Computed values

Within DFT-r2SCAN, Sr2ErNpN4 (P2/m) is found to have a conduction-band effective mass along b of 0.30 m_0, an effective electron mass at 6° to the [101] direction of 0.46 m_0 and an effective electron mass at 9° to the [10−1] direction of 1.2 m_0. Pd1 Pt1 S2 (Pmna) was studied in DFT-r2SCAN, where its electron effective mass along a equals 0.64 m_0, its electron effective mass along c equals 1.0 m_0 and its conduction-band effective mass along b equals 1.1 m_0. α-RbN3 (I4/mcm) was studied in DFT-r2SCAN, where its conduction-band effective mass parallel to the ab plane equals 0.87 m_0 and its electron effective mass along c equals 3.3 m_0. inverse spinel nickel gallate (Imma) was studied in r2SCAN+U, where its electron effective mass along a equals 0.27 m_0, its electron effective mass along c equals 0.28 m_0 and its conduction-band effective mass along b equals 0.31 m_0.